DFT results

Calculations on ZnAlSbTe (R3m) with LDA yield a harmonic mean of the directional hole effective masses of 0.192 m_0.

With optB88-vdW, we obtain for Sc2SeS (R-3m) a calculated bandgap energy of 0.00 eV.

Calculations on WAlS4 (Cmmm) ([100]–[001] shear strain: +1.8%) with PBEsol (remark: without LO-TO splitting) yield a highest phonon wavenumber at q = 0 (without LO–TO splitting) of 436 1/cm.

Calculations on ZrTi2Mo (P4/mmm) with PBEsol yield an in-plane ρλ product of 5.360 10⁻¹⁶ Ω m² and a (ρλ)_c of 10.19 10⁻¹⁶ Ω m².

Calculations on K5CuO4 (C2/m) with PBEsol+U+D3(BJ) yield an atomic volume of 18.1 A^3/atom.

With r²SCAN, we obtain for SrMg2Ti2O7 (Imm2) (under an applied pressure of 4 GPa) a cell length a of 3.941 Å, a cell length b of 16.39 Å, a c lattice constant of 4.009 Å, a calculated density of 4.410 g/cm^3, an average nearest-neighbor distance of 1.978 Å and a shortest bond length from Mg to its first coordination sphere of 1.988 Å.

With r2SCAN+rVV10, we obtain for Bi2STeSe (P2/m) an average Bi-site bond length (6 nearest neighbors) of 2.967 Å.

Calculations on MgCd3Hg2S6 (P3m1) with PBEsol yield an atomic volume of 24.6 A^3/atom.